DFT results

Q: What does r²SCAN give for HoAu2In in Fm-3m?
A: The electrons per atom (filled shells, In 5p) is 2.5 and the band centre from the Fermi level (filled shells, In 5p) is -3.20 eV.

Task: estimate the r²SCAN result for monoclinic Ca2Ir2GaSn3 in Cm.
Answer: electrons per atom (filled shells, Ir 5d) 8.3, band centre from the Fermi level (filled shells, Ir 5d) -2.62 eV, electrons per atom (filled shells, Ga 4s) 1.3, band centre from the Fermi level (filled shells, Ga 4s) -6.48 eV, electrons per atom (filled shells, Ga 4p) 2.4 and band centre from the Fermi level (filled shells, Ga 4p) -3.06 eV

Q: What does r²SCAN give for tetragonal Sc5RhAl4 in P4/mmm?
A: The electrons per atom (filled shells, Sc 3d) is 1.9, the band centre from the Fermi level (filled shells, Sc 3d) is -2.01 eV, the electrons per atom (filled shells, Rh 4d) is 8.4, the band centre from the Fermi level (filled shells, Rh 4d) is -2.85 eV, the electrons per atom (filled shells, Al 3p) is 2.4 and the band centre from the Fermi level (filled shells, Al 3p) is -2.67 eV.

Task: estimate the r²SCAN result for orthorhombic Na3B3O5(OH)2 in Pnma.
Answer: electrons per atom (filled shells, H 1s) 0.4, band centre from the valence band top (filled shells, H 1s) -6.21 eV, electrons per atom (filled shells, B 2p) 1.1, band centre from the valence band top (filled shells, B 2p) -4.90 eV, electrons per atom (filled shells, O 2p) 5.0 and band centre from the valence band top (filled shells, O 2p) -2.87 eV

Task: estimate the r²SCAN result for orthorhombic NaUO2(BO3) in Pbcm.
Answer: electrons per atom (filled shells, U 6d) 1.7, band centre from the valence band top (filled shells, U 6d) -3.47 eV, electrons per atom (filled shells, U 5f) 2.5, band centre from the valence band top (filled shells, U 5f) -1.84 eV, electrons per atom (filled shells, B 2p) 1.0 and band centre from the valence band top (filled shells, B 2p) -4.31 eV

Task: estimate the r²SCAN result for orthorhombic Ca2In6Ga in Cmmm.
Answer: electrons per atom (filled shells, Ga 4p) 1.4 and band centre from the Fermi level (filled shells, Ga 4p) -3.50 eV

Task: estimate the r²SCAN result for monoclinic RaCaGdBiO6 in C2/c.
Answer: electrons per atom (filled shells, Gd 5d) 1.3, band centre from the valence band top (filled shells, Gd 5d) -2.16 eV, electrons per atom (filled shells, Gd 4f) 7.1, band centre from the valence band top (filled shells, Gd 4f) -1.93 eV, electrons per atom (filled shells, Bi 6s) 1.0 and band centre from the valence band top (filled shells, Bi 6s) -8.22 eV

Q: What does r²SCAN give for La4Ni2C5 in Pmm2?
A: The electrons per atom (filled shells, C 2p) is 3.1 and the band centre from the Fermi level (filled shells, C 2p) is -4.15 eV.

Q: What does r²SCAN give for monoclinic Mn5Al in C2/m?
A: The electrons per atom (filled shells, Mn 3d) is 5.6, the band centre from the Fermi level (filled shells, Mn 3d) is -3.45 eV, the electrons per atom (filled shells, Al 3p) is 3.1 and the band centre from the Fermi level (filled shells, Al 3p) is -3.46 eV.

Q: What does r²SCAN give for tetragonal ScVGe in P4/nmm?
A: The electrons per atom (filled shells, Sc 3d) is 1.9, the band centre from the Fermi level (filled shells, Sc 3d) is -1.75 eV, the electrons per atom (filled shells, V 3d) is 4.0, the band centre from the Fermi level (filled shells, V 3d) is -1.46 eV, the electrons per atom (filled shells, Ge 4s) is 1.4 and the band centre from the Fermi level (filled shells, Ge 4s) is -9.02 eV.

Task: estimate the r2SCAN+rVV10 result for Na2TlNbBr8 in P-1.
Answer: electrons per atom (filled shells, Tl 6s) 1.9, band centre from the valence band top (filled shells, Tl 6s) -3.81 eV, electrons per atom (filled shells, Tl 6p) 0.9, electrons per atom (filled shells, Nb 4d) 3.6, electrons per atom (filled shells, Br 4p) 5.4 and band centre from the valence band top (filled shells, Br 4p) -2.27 eV

Q: What does r²SCAN give for hexagonal YAuGe in P-62m?
A: The electrons per atom (filled shells, Y 4d) is 2.1, the band centre from the Fermi level (filled shells, Y 4d) is -2.94 eV, the electrons per atom (filled shells, Au 5d) is 9.6, the band centre from the Fermi level (filled shells, Au 5d) is -5.23 eV, the electrons per atom (filled shells, Ge 4s) is 1.4 and the band centre from the Fermi level (filled shells, Ge 4s) is -9.07 eV.

Q: What does r²SCAN give for tetragonal SrTiRhP2 in I-4m2?
A: The electrons per atom (filled shells, Ti 3d) is 3.0, the band centre from the Fermi level (filled shells, Ti 3d) is -2.32 eV, the electrons per atom (filled shells, Rh 4d) is 8.4, the band centre from the Fermi level (filled shells, Rh 4d) is -3.01 eV, the electrons per atom (filled shells, P 3p) is 4.1 and the band centre from the Fermi level (filled shells, P 3p) is -3.59 eV.

Q: What does r²SCAN give for tetragonal HfIr2Pd in P4/mmm?
A: The electrons per atom (filled shells, Hf 5d) is 3.0, the band centre from the Fermi level (filled shells, Hf 5d) is -3.35 eV, the electrons per atom (filled shells, Ir 5d) is 7.9, the band centre from the Fermi level (filled shells, Ir 5d) is -2.96 eV, the electrons per atom (filled shells, Pd 4d) is 9.1 and the band centre from the Fermi level (filled shells, Pd 4d) is -3.86 eV.

Q: What does r2SCAN+rVV10 give for monoclinic Cs2Er2NpS6 in C2/m?
A: The electrons per atom (filled shells, S 3p) is 4.8 and the band centre from the valence band top (filled shells, S 3p) is -1.87 eV.

Task: estimate the r²SCAN result for orthorhombic TaV2B4 in Immm.
Answer: electrons per atom (filled shells, Ta 5d) 3.9, band centre from the Fermi level (filled shells, Ta 5d) -4.85 eV, electrons per atom (filled shells, V 3d) 3.9, band centre from the Fermi level (filled shells, V 3d) -2.70 eV, electrons per atom (filled shells, B 2p) 2.6 and band centre from the Fermi level (filled shells, B 2p) -5.50 eV

Task: estimate the r²SCAN result for orthorhombic Al4SnS7 in Pmn21.
Answer: electrons per atom (filled shells, Al 3p) 1.6, electrons per atom (filled shells, Sn 5s) 1.9, band centre from the valence band top (filled shells, Sn 5s) -4.74 eV, electrons per atom (filled shells, Sn 5p) 1.5, electrons per atom (filled shells, S 3p) 4.7 and band centre from the valence band top (filled shells, S 3p) -2.27 eV

Task: estimate the r²SCAN result for V6Ni16Si7 in Fm-3m.
Answer: electrons per atom (filled shells, V 3d) 3.9, band centre from the Fermi level (filled shells, V 3d) -1.66 eV, electrons per atom (filled shells, Ni 3d) 8.9, band centre from the Fermi level (filled shells, Ni 3d) -2.47 eV, electrons per atom (filled shells, Si 3p) 3.2 and band centre from the Fermi level (filled shells, Si 3p) -4.71 eV

Q: What does r²SCAN give for cubic CuCr4TiSe8 in F-43m?
A: The electrons per atom (filled shells, Cu 3d) is 9.7, the band centre from the Fermi level (filled shells, Cu 3d) is -2.21 eV, the electrons per atom (filled shells, Cr 3d) is 4.7, the band centre from the Fermi level (filled shells, Cr 3d) is -2.68 eV, the electrons per atom (filled shells, Ti 3d) is 2.7 and the band centre from the Fermi level (filled shells, Ti 3d) is -2.24 eV.

Task: estimate the r²SCAN result for rhombohedral La2CoZn16 in R3m.
Answer: electrons per atom (filled shells, La 5d) 3.3, band centre from the Fermi level (filled shells, La 5d) -2.00 eV, electrons per atom (filled shells, La 4f) 0.2, band centre from the Fermi level (filled shells, La 4f) -1.53 eV, electrons per atom (filled shells, Co 3d) 7.9 and band centre from the Fermi level (filled shells, Co 3d) -1.98 eV

Q: What does r²SCAN give for orthorhombic GaCr2V2Se8 in Imm2?
A: The electrons per atom (filled shells, Ga 4s) is 1.1, the band centre from the Fermi level (filled shells, Ga 4s) is -7.91 eV, the electrons per atom (filled shells, Ga 4p) is 1.7, the electrons per atom (filled shells, Cr 3d) is 4.8, the band centre from the Fermi level (filled shells, Cr 3d) is -2.41 eV and the electrons per atom (filled shells, V 3d) is 3.7.

Q: What does r²SCAN give for tetragonal Pt2Zn in I4/mmm?
A: The electrons per atom (filled shells, Pt 5d) is 9.2, the band centre from the Fermi level (filled shells, Pt 5d) is -3.14 eV, the electrons per atom (filled shells, Zn 3d) is 10 and the band centre from the Fermi level (filled shells, Zn 3d) is -7.28 eV.

Q: What does r²SCAN give for rhombohedral BiGaF6 in R-3?
A: The electrons per atom (filled shells, Ga 4p) is 0.6, the band centre from the valence band top (filled shells, Ga 4p) is -3.88 eV, the electrons per atom (filled shells, F 2p) is 5.6 and the band centre from the valence band top (filled shells, F 2p) is -2.51 eV.

Task: estimate the r²SCAN result for Fe5Ga3Sn2 in Cmcm.
Answer: electrons per atom (filled shells, Sn 5s) 1.4, band centre from the Fermi level (filled shells, Sn 5s) -8.22 eV, electrons per atom (filled shells, Sn 5p) 2.9 and band centre from the Fermi level (filled shells, Sn 5p) -3.86 eV